The band of the Si-O stretch of O bonded to Hf and Si (mixed with the Hf-O stretch of O bonded to Hf and Si; one mode per cell) at the reacting site before the step O-HfBr3* + NH3 → O-HfBr2(NH2)* + HBr (earlier: HfBr4 binds at O-H and loses Br as HBr) on hydroxylated α-cristobalite SiO2(101) (single silanols, 4.9 OH/nm²) (1.6 nm² cell) was studied in rev-vdW-DF2, where its ⟨d⟩ of the stretching bonds equals 1.632 Å.

the elementary step TiBr4(ads) + H(ads) → TiBr3(ads) + HBr(ads) on Al-terminated Al3Ti(110) at a precoverage of 17.1 H nm⁻² (1.4 nm² cell) was studied in harmonic transition-state theory on r²SCAN+rVV10//rev-vdW-DF2 (remark: the same calculation in rev-vdW-DF2 missed its lab check on clean surfaces' barriers; the barrier may be too high, as the path starts above the reactants' lowest state; the layer rearranges into a higher form than its reference, and a lower one may exist; the search may have missed a lower arrangement of the layer; may be too fast, as any rise to the separated fragments isn't counted), where its base-10 logarithm of the per-site forward rate constant in s⁻¹ at 200 °C and unit coverages equals -16.7, its base-10 logarithm of the per-site forward rate constant in s⁻¹ at 300 °C and unit coverages equals -11.4 and its base-10 logarithm of the per-site forward rate constant in s⁻¹ at 400 °C and unit coverages equals -7.6.

Within r²SCAN-D4//ωB97X-D3(BJ), the gas-phase ligand exchange MoF6 + Ga(CH3)3 → Mo(CH3)F5 + Ga(CH3)2F (remark: not checked against measurements) is found to have a heat of reaction ΔH at 298 K of 9.5 kJ/mol.

Within PBEsol on r²SCAN geometries, interstitial In (In_i) diffusion in Ti2N [P4_2/mnm, #136] (remark: not checked against measurements; a lower, disordered structure isn't counted) is found to have a diffusion barrier along [001] of 0.29 eV, a 3D migration barrier of 2.24 eV and a dissolution energy of In at the rate-limiting saddle point (reference: bulk indium) of 6.79 eV.

Within r2SCAN, interstitial Pd (Pd_i) diffusion in AlTi2N [P6_3/mmc, #194] is found to have a μ(Pd) at the transition state of 0 Bohr magnetons, a relaxation volume at the saddle point of 14.1 Å³, a minimum Pd-Al distance at the transition state of 2.23 Å and a minimum Pd-Ti distance at the transition state of 2.54 Å.

the gas-phase protolysis Co(acac)2 + CH3CH(CH3)OH → Co(CH3CH(CH3)O)(acac) + Hacac (Hacac: acetylacetone (enol), acac: acetylacetonate) was studied in PBE0-D3(BJ)//ωB97X-D3(BJ) (remark: the same calculation in ωB97M-V missed its lab check on transition metals' reaction enthalpies), where its heat of reaction ΔH at 298 K equals 113.1 kJ/mol.

Interstitial B in Ni [Fm-3m] (ferromagnetic, most stable site, B next to 6 Ni, B taken from α-rhombohedral B) was studied in r²SCAN on rescaled RPBE geometries (remark: the same calculation in RPBE missed its lab check on heats of solution; this functional tends to overestimate metals' moments), where its solution energy without ZPE correction equals 0.55 eV.

Within rev-vdW-DF2//r²SCAN+rVV10, NF3-adsorbed hydroxylated wurtzite ZnO(0001) slab with 5.6 bridging OH/nm² (coverage 0.92 per nm², intact) (remark: not checked against measurements; the slab has an unscreened polarization field; at best metastable, as a reacted form is lower in r2SCAN+rVV10) is found to have an adsorbate binding energy E_b (more negative = stronger binding) of -0.18 eV.

Within transition-state theory on r²SCAN+rVV10, the ligand transfer F* + AlH(CH3)2 → H* + AlF(CH3)2, which hands H to a top Al atom (originally bonded to 2 O and 2 F) on fluorinated α-Al2O3(0001) with 10.2 F/nm² (1.37 nm² cell) (remark: this method missed its lab check on barriers; a higher saddle may lie on the way; a lower path may exist; the products lie above the transition state; the saddle may be that of another motion; the starting site has a lower form) is found to have a log10 of the first-order rate constant in s⁻¹ for reaction of the adsorbed reactant at 150 °C of 9.5, a log10 of the first-order rate constant in s⁻¹ for reaction of the adsorbed reactant at 250 °C of 10.0 and a log10 of the first-order rate constant in s⁻¹ for reaction of the adsorbed reactant at 350 °C of 10.3.

Within r2SCAN, an O atom (bonded to 4 In; to 3 In and 1 Ga without the defect; 3.02 Å from the defect) at an O vacancy (charge 0; the missing O was bonded to 3 In and 1 Ga; nearest metals In at 1.5 Å, In at 2.4 Å, Ga at 2.5 Å, In at 2.6 Å and In at 2.8 Å) in amorphous In-Ga oxide (In:Ga = 3:1) (remark: such values missed their lab check; a learned potential made the glass; it may ionize in a larger cell; includes a lasting rearrangement of the glass; the sign means little, as η is near 1) is found to have a C_Q (e²qQ/h) of ¹⁷O of -2.14 MHz and a quadrupolar asymmetry of 0.95.

diffusion of zinc in bulk rhodium was studied in RPBE (remark: the same calculation in r2SCAN missed its lab check), where its energy of Zn in the substitutional position above its ground-state configuration there equals 0.00 eV and its energy of the Zn–vacancy complex on Rh sites above the most stable Zn configuration there equals 1.65 eV.

Within rev-vdW-DF2, the reaction 3/2 [Cu(iPr-amd)]2(g) + 4 Al(CH3)3(g) → Cu3Al(s) + 3 Al(iPr-amd)(CH3)2(g) + 3 C2H4(g) + 3 H2(g) (iPr-amd: N,N'-diisopropylacetamidinate) (remark: this method missed its lab check, putting depositions too far uphill) is found to have a ΔE_elec of reaction of -3.84 eV, a reaction Gibbs energy at 200 °C with all gaseous species at partial pressures of 1 bar of -5.86 eV, a reaction Gibbs energy at 300 °C with all gaseous species at partial pressures of 1 bar of -6.19 eV and a reaction Gibbs energy at 400 °C with all gaseous species at partial pressures of 1 bar of -6.53 eV.

Within rev-vdW-DF2 on r²SCAN+rVV10 geometries, the reaction P-O + HBr → P-Br + H-O of one molecule with one P-O bond in phosphosilicate glass with one P to eight Si (modelled as Si32P4O74) (at one 1.58 Å bond picked for a low transition state and for a low product, with the attacked P bonded to 4 O, and the leaving O to 1 P and 1 Si at an angle of 143° to the bond) (remark: the same calculation in r2SCAN+rVV10 missed its lab check on reaction energies; the glass is a bond-switching model) is found to have a reaction energy relative to the gas-phase molecule and the pristine glass (negative = exothermic) of -0.16 eV.

Within RPBE//r²SCAN+rVV10, the reaction W(CO)6 → W(CO)5* + CO* (dissociative adsorption) on bare TiN(100) facet (1.16 nm² cell) (remark: not checked against measurements; its electronic state is in doubt) is found to have an adsorption energy before reaction (negative if bound) of 0.78 eV and an E_rxn (product vs. separated reactants) of 0.27 eV.

Within rev-vdW-DF2, the band of the Ga-O stretch of OH bonded to Ga (6 modes per cell) on GaAs(110) with 1 ML OH atop surface Ga and 1 ML H atop surface As (one per site) (1.4 nm² cell) (remark: not checked against measurements) is found to have an infrared intensity per cell for polarization perpendicular to the surface of 91 km/mol.

Within LAK ΔSCF on r²SCAN geometries, a Zn atom (with a share of the trapped electrons; neighbours O at 1.93, 2.08 and 2.11 Å; nearest metal Ga at 2.39 Å; 1.62 Å from the defect) at an O vacancy with one H 2.4 Å away (charge -1; as H on metal; the missing O was bonded to 1 Ga and 2 Zn; the metals nearest to the vacant site are Ga at 1.4 Å, Zn at 1.6 Å, Zn at 1.7 Å, Ga at 3.3 Å and Ga at 3.4 Å) in a-Ga-Zn-O (cation ratio Ga:Zn = 1:1) (remark: not checked against measurements; a learned potential made the glass; metals trap two of the electrons; without the cell's charged background, about 0.2 eV higher per unit of positive charge) is found to have a Zn 2p core-level binding energy shift relative to the Zn average in the defect-free film of 0.34 eV.

Within PBEsol, randomly placed W atoms on Cu sites in Cu [Fm-3m, #225] (5.8 per 100 lattice sites) is found to have a ρ of 10.1 g/cm^3 and a relative volume difference from the pristine crystal with the same number of sites (uncertain by 0.5 percentage points or more) of 3.2 %.

Within r²SCAN molecular dynamics, one impact of a neutral 25 eV Br atom on Br-passivated 2×1 Si(100) surface with each dimer atom capped by a single Br (incident along the normal, aimed at a point 0.1 Å from the highest Si atom, on a line that passes 0.77 Å from Br 2.1 Å above the top and 0.10 Å from Si at the top, slab at 0 K, depths below the host's highest atom, negative above it) (remark: one trajectory, not a mean) is found to have a slab KE at t = 47.8 fs of 15.28 eV, a slab KE at t = 63.9 fs of 16.65 eV, a slab KE at t = 160.2 fs of 9.11 eV, a slab KE at t = 285.5 fs of 9.38 eV, a slab KE at t = 369.5 fs of 6.86 eV and a slab KE at t = 495.2 fs of 6.22 eV.

Within ωB97M-V//r²SCAN+rVV10, the ligand transfer F* + Al(C2H5)3 → C2H5* + AlF(C2H5)2, which hands C2H5 to a top Al atom (originally bonded to 4 F and 2 O) on amorphous-state AlOF (1.39 nm² cell) (remark: r2SCAN+rVV10 missed its lab check on barriers; a higher saddle may lie on the way; a lower path may exist; one site of one small amorphous model; the saddle may be that of another motion; the starting site has a lower form) is found to have a barrier height measured from the adsorbed state of 1.38 eV, a transition-state energy vs. reactants at infinite separation of -0.05 eV and an E_TS − E_products(ads) of 1.39 eV.

Within DD-r²SCAN, a nearest-neighbor Ga_Sn–Ga_Sn pair in rutile SnO2 (in its lowest form at each charge) (remark: the pair may not be bound; not checked against measurements) is found to have a ΔV_rel (q = -2, E_F = E_V) of -7.3 Å³, a relaxation volume in charge state -2 with the Fermi level at the conduction band minimum of -24.5 Å³, a strain derivative of the defect formation energy, dE_f/dε, for biaxial tension in the (001) plane, q = -2, E_F at the VBM of 70 meV/% and a ∂E_form/∂ε for [100] uniaxial loading with free lateral relaxation, tensile strain positive, charge -2, Fermi energy at the VBM of 14 meV/%.

gaseous SbCl3(NMe3) (name: trichloro(trimethylamine)antimony) was studied in r²SCAN-D4//ωB97X-D3(BJ) (remark: not checked against measurements), where its vertical ionization energy equals 8.71 eV, its AIE (cation is a loosely bound fragment complex) equals 7.57 eV, its adiabatic electron affinity (EA_a) equals 1.61 eV and its vertical photodetachment energy of the anion equals 3.25 eV.

An ordered monolayer of the alcohol C18H38O (R-OH → RO* + ½ H2, R = octadecyl) on bare Co(0001) (5.44 molecules per nm², 2 per cell) was studied in rev-vdW-DF2 (remark: this kind of calculation missed its lab check; such tilts were far too large), where its average inclination of the tails to the substrate normal equals 21 deg.

Within ωB97X-D3(BJ), the transition state for the gas-phase ligand-exchange reaction SiH2(OCH3)2 + BH3 → SiH3OCH3 + BH2OCH3 (singlet path) is found to have a d(Si–O) of the breaking bond of 2.17 Å, a Si–O Mayer BO (bond being broken) of 0.34, a d(B–H) of the breaking bond of 1.42 Å, a B–H Mayer BO (bond being broken) of 0.40, an incipient Si–H bond distance of 1.58 Å and a BO_Mayer(Si–H) of the forming bond of 0.56.

gaseous MoCp(OH)2 (name: (cyclopentadienyl)dihydroxomolybdenum) was studied in CCSD(T)//ωB97X-D3(BJ) (remark: not checked against measurements), where its vertical photodetachment energy of the anion equals 1.11 eV.

A Ga atom (bonded to 5 O; 3.64 Å from the defect) at an O vacancy holding one H (charge +1; as H on metal; the missing O was bonded to 2 Ga and 1 Zn; nearest metals Ga at 1.7 Å, Ga at 2.2 Å, Zn at 2.7 Å, Ga at 2.9 Å and Ga at 3.5 Å) in a-InGaZnO (In:Ga:Zn = 1:4:1) was studied in LAK on r²SCAN geometries (remark: such values missed their lab check; a learned potential made the glass), where its gallium-71 quadrupolar coupling C_Q equals 18.1 MHz.

a Si vacancy near the interface of SiO2 on 4H-SiC(1-100) (2.1 Å into the 4H-SiC from interface 2, at a site bonded to 4 C) was studied in r2SCAN (remark: one site in one model; the defect moves or rebonds away from this site; includes a wider rearrangement of the stack; the same calculation in HSE06 missed its lab check), where its effective correlation energy U (negative for negative-U behavior), charge state +1 equals 1.38 eV, its effective correlation energy U (negative for negative-U behavior), charge state 0 equals 0.08 eV and its effective correlation energy U (negative for negative-U behavior), charge state -1 equals 0.04 eV.

the reaction Cu(P(CH3)3)(acac)* → Cu(CH3C(O)CHC(CH2)O)(P(CH3)3)* + H* on Al-terminated θ-CuAl2(001) precovered with 5.5 C2H5 per nm² (1.83 nm² cell, acac: acetylacetonate) was studied in harmonic transition-state theory on optB88-vdW//rev-vdW-DF2 (remark: the same calculation in rev-vdW-DF2 missed its lab check on clean surfaces' barriers; the surface itself rearranges; the layer rearranges into a higher form than its reference, and a lower one may exist; may be too fast, as any rise to the separated fragments isn't counted), where its decadic logarithm of the reactive sticking coefficient at 300 °C in the absence of blocking by the layer equals -13.0.

The point defect Re_Zn in ordered Mg0.5Zn0.5O [Pmc2_1, #26] (an ordered alloy, in the growth that favours it most, with chemical potentials relative to the elements of 0 eV for Re and -0.82 eV for Zn) was studied in r²SCAN with HSE06 band edges (remark: the host itself is unstable; the chemical potentials are unsure; an unsure finite-size correction; not checked against measurements), where its charge-state +4 formation energy (E_F at the VB maximum) equals -4.20 eV, its charge-state +3 formation energy (E_F at the VB maximum) equals -4.12 eV and its formation energy for E_F in the middle of the band gap equals 1.68 eV.

vanadium-doped germanium (Fd-3m) with a substitutional dopant concentration of 6.8×10²⁰ cm⁻³ (1.56 at.%) (periodic array of neutral dopants, at the undoped r2SCAN lattice, no spin-orbit coupling, conduction band edge taken at L) was studied in r2SCAN (remark: not checked against measurements), where its valence band maximum relative to the Fermi level equals 0.225 eV and its ε_c − ε_F equals 0.869 eV.

A nearest-neighbor Cl_C–B_C pair in 4H-SiC (in its lowest form at each charge) was studied in r2SCAN (remark: not checked against measurements), where its lowest of the three principal elastic dipole components, charge +2, Fermi level pinned to the VBM (positive = lattice dilation) equals 14.5 eV, its median eigenvalue of P_ij for q = +2 and E_F = E_v (positive = lattice expansion) equals 25.4 eV and its elastic dipole tensor, max. principal value (q = +2, E_F at VBM, > 0 for expansion) equals 25.7 eV.

An N atom (bonded to 6 Ti at 2.15 to 2.17 Å; 3.0 Å from the defect's centre; 3.5 Å into the electrode from the electrode's outer plane that the polarization points away from) at O on N's site (3.5 Å into the electrode from the electrode's outer plane that the polarization points towards) in a stack of orthorhombic Hf0.5Zr0.5O2 sandwiched between two TiN(111) electrodes with 5.6 extra O/nm² was studied in PBEsol ΔSCF on r²SCAN geometries (remark: atoms' shifts narrowly missed their lab check; one small model of the interface; the oxide has a head-to-head domain wall), where its N 1s core-level shift relative to the same atom in the defect-free structure equals 0.05 eV, its initial-state contribution to the N 1s core-level shift relative to the same atom without the defect equals 0.04 eV and its final-state contribution to the N 1s core-level shift relative to the same atom without the defect equals 0.01 eV.

The reaction H2S(g) → S(surface) + H2(g) on S-covered W(110) at a coverage of 14.2 S atoms/nm², starting from the clean surface (0.85 nm² cell) was studied in r²SCAN+rVV10 (remark: this method missed its lab check; a rebuilt layer, which a real surface needn't reach), where its coverage-averaged reaction energy, 0 → this coverage equals -1.82 eV.